| Compound | Symmetry | System | Method | Remark | Result |
|---|---|---|---|---|---|
| OH-terminated m-HfO₂(1̄11) (terminal OH: 2.3 nm⁻², bridging OH: 2.3 nm⁻²) | - | surface O atom (bonded to 2 H and Hf; donating an H bond to Cl; 0.1 Å above the adsorbate-free surface's top heavy atom) beside reacted GeCl4 (split into Cl3Ge (on Hf and O) and Cl (on Hf)), areal coverage of 0.76 per square nanometer | r2SCAN on r2SCAN+rVV10 geometries | other products may be lower | Bader charge of O (ground state) -1.33 e; Bader charge of O (with the core hole, counting its charge) -0.84 e |
| HfZrO4 | Pc | Al on Zr's site next to Y on Zr's site, polar orthorhombic phase, Hf and Zr in alternate (001) planes, charge 0 | r2SCAN | - | Bader charge of O (one atom 1.1 Å from the defect's centre) -0.81 e; Bader charge of O (one atom 1.8 Å from the defect's centre, the lower in value of 2 sorts there) -1.42 e; Bader charge of O (one atom 1.8 Å from the defect's centre, the higher in value of 2 sorts there) -0.79 e; Bader charge of O (one atom 2.6 Å from the defect's centre) -1.33 e; Bader charge of O (one atom 2.8 Å from the defect's centre) -1.35 e; Bader charge of O (mean over 2 atoms 2.9 Å from the defect's centre, the lower in value of 2 sorts there) -1.43 e |
| bare hexagonal La2O3(0001) | - | surface O atom (bonded to 4 La; 1.3 Å below the adsorbate-free surface's top heavy atom; one of 2 alike) beside reacted Si2Cl6 (split into Cl4Si2 (on La and O) and 2 × Cl (on La)), coverage 0.83 per nm² | r2SCAN on r2SCAN+rVV10 geometries | other products may be lower | Bader charge of O (ground state) -1.35 e; range of the initial-state O 1s shifts over the like atoms (highest less lowest) 0.06 eV |
| bare (110) surface of rutile TiO₂ | - | surface O atom (bonded to H and 2 Ti; level with the adsorbate-free surface's top heavy atom) beside reacted hexafluoroacetylacetone (enol) (split into C5HF6O2 (on Ti) and H (on O)), areal coverage of 0.87 per square nanometer | r2SCAN on r2SCAN+rVV10 geometries | other products may be lower | Bader charge of O (ground state) -1.27 e; Bader charge of O (with the core hole, counting its charge) -0.80 e |
| pristine platinum (111) substrate | - | O atom (in CO; bonded to C) of reacted Mo(CO)6 (split into C5MoO5 (on Pt) and CO (on Pt)), areal coverage of 0.94 per square nanometer | r2SCAN on r2SCAN+rVV10 geometries | other products may be lower | Bader charge of O (ground state) -1.10 e; Bader charge of O (with the core hole, counting its charge) -0.69 e; adsorbate's gain of Bader electrons with the core hole (which overstates the charge transfer) 0.96 |
| monoclinic ZrO2 | P21/c | Si on Zr's site next to Y on Zr's site, charge -1 | r2SCAN | - | Bader charge of O (one atom 4.3 Å from the defect's centre) -1.36 e; Bader charge of Zr (one atom 4.6 Å from the defect's centre) 2.65 e; Bader charge of Zr (one atom 4.7 Å from the defect's centre) 2.65 e |
| symmetrically dimerized bare diamond(100)(2×1) surface | - | O atom (in C5H7O2; bonded to C, and to C of the surface) of reacted acetylacetone (enol) (split into C5H7O2 (on C) and H (on C)), areal coverage of 0.99 per square nanometer | r2SCAN on r2SCAN+rVV10 geometries | other products may be lower | Bader charge of O (ground state) -1.12 e; Bader charge of O (with the core hole, counting its charge) -0.65 e; adsorbate's gain of Bader electrons with the core hole (which overstates the charge transfer) 0.32 |
| rhombohedral AlLaO₃ | - | V_Al-Mg_Al, in the q = -2 charge state | r2SCAN | - | Bader charge of O (one atom 1.0 Å from the defect's centre) -0.71 e; Bader charge of O (mean over 2 atoms 2.5 Å from the defect's centre, the lower in value of 2 sorts there) -1.52 e; Bader charge of O (one atom 2.5 Å from the defect's centre, the higher in value of 2 sorts there) -0.82 e; Bader charge of La (one atom 2.6 Å from the defect's centre) 2.14 e; Bader charge of O (one atom 2.7 Å from the defect's centre, the lower in value of 2 sorts there) -1.53 e; Bader charge of O (mean over 2 atoms 2.7 Å from the defect's centre, the higher in value of 2 sorts there) -1.46 e |
| c-BN | - | Si_B-O_N, charge 0, atom: O with 2 B at 1.44 Å and 1 Si at 1.68 Å, part of the defect | r2SCAN | - | Bader charge of O (ground state) -1.67 e |
| hydroxylated (0001)-oriented α-Al₂O₃ slab with 5.1 singly coordinated and 5.1 bridging OH groups per nm² | - | surface O atom (bonded to 3 Al; 2.4 Å below the adsorbate-free surface's top heavy atom) beside reacted aniline (turned into C6H8N (with H from the slab, with no bond to the surface)), areal coverage of 0.73 per square nanometer | r2SCAN on r2SCAN+rVV10 geometries | other products may be lower | Bader charge of O (ground state) -1.66 e; Bader charge of O (with the core hole, counting its charge) -0.93 e |
| pristine tungsten (110) substrate | - | O atom (bonded to S) of intact adsorbed MeSO3H, areal coverage of 0.88 per square nanometer | r2SCAN on r2SCAN+rVV10 geometries | at best metastable, as a reacted form is lower; a charge-transfer final state, so the main line may lie higher | Bader charge of O (with the core hole, counting its charge) -0.75 e; adsorbate's gain of Bader electrons with the core hole (which overstates the charge transfer) 0.46 |
| bixbyite In₂O₃ | - | Ti_In-N_O, charge state +2, at the In site coordinated by 6 O at 2.13–2.23 Å | r2SCAN | - | Bader charge of O (one atom 3.6 Å from the defect's centre) -1.27 e; Bader charge of In (mean over 2 atoms 3.7 Å from the defect's centre) 1.94 e; Bader charge of O (one atom 3.7 Å from the defect's centre) -1.27 e; Bader charge of O (one atom 3.8 Å from the defect's centre) -1.27 e; Bader charge of O (one atom 3.9 Å from the defect's centre) -1.27 e; Bader charge of In (one atom 3.9 Å from the defect's centre) 1.89 e |
| bare GaN(10-10) | - | O atom (in C4H10AlO; bonded to C and Al, and to Ga of the surface) of reacted AlMe2(OiPr) (split into C4H10AlO (on Ga and N) and CH3 (on Ga)), coverage 1.01 per nm² | r2SCAN on r2SCAN+rVV10 geometries | other products may be lower | Bader charge of O (ground state) -1.34 e; Bader charge of O (with the core hole, counting its charge) -0.80 e; adsorbate's gain of Bader electrons with the core hole (which overstates the charge transfer) 0.21 |
| Si(100)-(2×1), with one OH and one H on each dimer, and every OH on the same side of the row | - | surface O atom (bonded to H and Si, and to Nb of the adsorbate; donating an H bond to O; 0.1 Å below the adsorbate-free surface's top heavy atom) beside intact adsorbed NbCl5, coverage 0.85 per nm² | r2SCAN on r2SCAN+rVV10 geometries | the surface is metastable, as it has a lower form | Bader charge of O (ground state) -1.48 e; Bader charge of O (with the core hole, counting its charge) -0.98 e |
| bare cubic TaN(100), distorted | - | O atom (bonded to C and Ti, and to Ta of the surface; one of 4 alike) of intact adsorbed Ti(OiPr)4, coverage 0.65 per nm² | r2SCAN on r2SCAN+rVV10 geometries | the thin slab distorts; the surface is metastable, as it has a lower form | Bader charge of O (ground state) -1.24 e; range of the initial-state O 1s shifts over the like atoms (highest less lowest) 0.32 eV |
| tetragonal TiSrO₃ | I4/mcm | Hᵢ-Mg_Ti, charge -1, atom: O with 1 H at 0.98 Å, 1 Mg at 2.08 Å, 1 Ti at 2.08 Å and 4 Sr at 2.63 to 3.00 Å, 1.0 Å from the defect | r2SCAN | - | Bader charge of O (ground state) -1.40 e; change in the Bader charge of O (from the perfect crystal) -0.09 e |